Calculated properties

GGA-PBEsol run on α-cristobalite SiO₂(101) slab bearing 4.9 single silanols (≡Si-OH) per square nanometer of surface, band of the Si-O stretch of OH bonded to Si (mixed with the motion of the slab's own bonds; the higher in wavenumber of 2 such; 2 modes per cell) at the reacting site after the step O-Hf(C5H5)(OH)2* + H2O → O-Hf(OH)3* + CpH (earlier: HfCp(NMe2)3 binds at O-H and loses NMe2 as HNMe2, then H2O replaces the grafted group's NMe2 with OH, releasing HNMe2 (twice)), 1.6 nm² surface cell (remark: not checked against measurements; the product may have lower forms; rough, from few k-points) finished: infrared intensity (per cell, summed over both in-plane directions) = 140 km/mol
r2SCAN+rVV10 with HSE06 band edges run on stibnite Sb₂S₃ (#62), Ti interstitial defect, best-case growth conditions for incorporation, μ_Ti = -3.5 eV with the elemental standard state as zero (remark: a lower state may be missing; not checked against measurements) finished: formation energy with Fermi level in mid gap = 1.63 eV
HSE06 on r2SCAN geometries run on amorphous In-Ga-Zn-O (In:Ga:Zn = 1:1:2), O atom (bonded to 1 Ga and 3 Zn at 1.87 to 2.14 Å), quenched structure 7, no defects (remark: such values missed their lab check; a learned potential made the glass) finished: quadrupole coupling C_Q of ¹⁷O = -2.34 MHz
LAK ΔSCF on r2SCAN geometries run on melt-quenched amorphous InGaZnO₄ (quench rate 270 K/ps), O atom (of a hydroxyl; neighbours In at 2.10 Å (which has 5 O), Zn at 2.14 Å (4 O), Zn at 2.23 Å (4 O); H at 0.975 Å; 0.97 Å from the defect) at interstitial H (charge +1; as a hydroxyl; nearest metals Zn at 2.3 Å, Zn at 2.6 Å, In at 2.7 Å, Ga at 2.7 Å and Zn at 2.7 Å) (remark: a learned potential made the glass; without the cell's charged background, about 0.2 eV higher per unit of positive charge) finished: core-level O 1s binding-energy shift (relative to its element's mean in the defect-free film) = 1.62 eV
DD-PBE0 on HSE06 geometries run on monoclinic ZrO₂ (#14), F–F complex (F_O–F_O), charge +1, spin 1/2, on the O site with 3 Zr at a mean 2.09 Å and the O site with 3 Zr at a mean 2.09 Å, about C1 symmetry, nucleus: Zr with 7 O at 2.07 to 2.30 Å, 3.33 Å from the atom with the most spin (remark: hardly checked against measurements for such a metal; much of the isotropic part may be the PAW potential's error; the isotropic part is numerically unsure by about 3 MHz; the orbital term is left out, and may be large; the isotropic part lacks core polarization) finished: isotropic ⁹¹Zr hyperfine coupling a = 10.6 MHz
HSE06 ΔSCF on r2SCAN+rVV10 geometries run on C-type (bixbyite) In₂O₃(111) without adsorbates, surface In atom (bonded to 5 O, and to I of the adsorbate; 0.8 Å below the adsorbate-free surface's top heavy atom) beside reacted SiH2I2 (split into H2ISi (on O) and I (on In)), adsorption density 0.56 nm⁻² (remark: its lab check passed, but had no case like this; its calibration, in a metal, may not carry over; other products may be lower) finished: core-level In 3d5/2 binding energy (from the vacuum level of the adsorbate-free surface, calibrated to one measured line) = 449.21 eV
r2SCAN+rVV10 run on HCl-modified GaN(0001) (3.8 HCl adsorbed per nm², top Ga initially 75% OH-capped and 25% H₂O-capped), 1.05 nm² supercell (remark: a rebuilt layer, which a real surface needn't reach; the polar slab has an unscreened field; the starting surface has a lower form) finished: shift of the vacuum level from the unmodified surface (against the potential deep in the slab) = 0.32 eV
LAK on r2SCAN+rVV10 geometries run on 2H-MoS2 (P63/mmc) with W on 4.17% of the Mo sites (7.7×10²⁰ cm⁻³), bulk layered crystal, periodic array of neutral dopants, at the undoped r2SCAN+rVV10 lattice, no spin-orbit coupling (remark: not checked against measurements) finished: energy of the conduction valley at K relative to the band edge (undoped host) = 0.039 eV, change on doping in the energy of the conduction valley at K relative to the band edge = 0.011 eV
r²SCAN run on Cu_Si substitution at the coincidence-site-lattice interface between tetragonal MoSi₂(110) and bcc Ta(110), interfacial solute density of one atom per 1.06 nm², 3:7 surface cells in coincidence at 24.7°, tantalum layer strained by 1.4% and -3.1% (remark: not checked against measurements; an idealized interface, with no sites tried inside the Ta) finished: segregation energy from a substitutional site in bulk MoSi2 (negative if bound) (most stable site) = -0.22 eV
PBEsol on HSE06 geometries run on AlN, Y–Ga complex (Y_Al–Ga_Al), charge +1, spin 1/2, about C1 symmetry, nucleus: N with 2 Al at 1.91 to 1.95 Å, 1 Ga at 1.97 Å and 1 Y at 2.20 Å, with the most spin finished: isotropic ¹⁴N hyperfine coupling a = 15.4 MHz, axial ¹⁴N hyperfine coupling b (A∥ = a + 2b) = 20.6 MHz, quadrupole coupling eQVzz/h of ¹⁴N = 2.06 MHz, net spin on the atom (in its Voronoi cell) = 0.435 electrons
HSE06 on r2SCAN geometries run on Ga₂O₃ (amorphous), O atom (neighbours Ga at 1.85 Å (which has 4 O), Ga at 1.87 Å (4 O), Ga at 1.95 Å (5 O); 3.12 Å from the defect) at an O vacancy (charge 0; the missing O was bonded to 3 Ga; nearest metals Ga at 1.6 Å, Ga at 1.7 Å, Ga at 1.8 Å, Ga at 3.2 Å and Ga at 3.4 Å) (remark: such values missed their lab check; a learned potential made the glass) finished: quadrupole coupling C_Q of ¹⁷O = 6.38 MHz, field-gradient asymmetry η = 0.33
rev-vdW-DF2 on r2SCAN+rVV10 geometries run on silicon-rich amorphous SiN:H network in which H makes up 13% of the atoms (Si₅₂N₅₆H₁₆ cell), reaction Si-H + HBr → Si-Br + H2 of one molecule with one Si-H bond, attacked Si[1H, 2N, 1Si] on a typical 1.48 Å bond, leaving H[1Si] (remark: not checked against measurements; the glass is a bond-switching model; other bonds change too; the molecule is no longer intact at the start) finished: energy of the molecule beside the bond before it reacts (relative to the free gas and the empty glass) = -0.10 eV
r2SCAN+rVV10 run on clean Si(100)-p(2×2) with buckled dimers, C atom (bonded to 3 H and C; one of 4 alike) of intact adsorbed SiH2(NEt2)2, adsorption density 0.42 nm⁻² (remark: partly dissociated, with a bond stretched by over 18%; at best metastable, as a reacted form is lower) finished: bond length C-H = 1.09 Å, bond length C-C = 1.52 Å, height above the adsorbate-free surface's top heavy atom = 2.5 Å
r2SCAN on r2SCAN+rVV10 geometries run on bare anatase TiO2(101), surface O atom (bonded to O and 2 Ti; 1.8 Å below the adsorbate-free surface's top heavy atom; one of 2 alike) beside reacted XeF2 (split into Xe (with no bond to the surface) and 2 × F (on Ti)), coverage 0.86 per nm² (remark: other products may be lower) finished: Bader charge of O (ground state) = -0.67 e, range of the initial-state O 1s shifts over the like atoms (highest less lowest) = 0.27 eV
ωB97X-D3(BJ) run on reactant complex of the gas-phase oxidative addition IrCp(CO) + HBr → IrHCpBr(CO), total spin 1 finished: entropy at 298 K and 1 bar relative to the separated reactants = -125.0 J/(mol K), total Hirshfeld charge on the first reactant's atoms = 0.21 e, net spin population on the first reactant's atoms = 1.48
RPBE + transition-state theory with a kT/h prefactor run on interfacial Ge dangling bond (Si₂Ge back-bonds) at SiO₂ on unstrained Si₀.₂₅Ge₀.₇₅(001), 1.4 Å into the Si0.25Ge0.75 from interface 1, total charge 0, reaction: Ge• + HCl → Ge-Cl + H (remark: one path at one site in one model; the released atom ends up bonded, not free; not checked against measurements) finished: log10 of the zero-point-corrected forward rate per second (at 125 °C) = 6.2, log10 of the zero-point-corrected forward rate per second (at 400 °C) = 9.2, log10 of the zero-point-corrected reverse rate per second (at 125 °C) = 2.5, log10 of the zero-point-corrected reverse rate per second (at 400 °C) = 7.0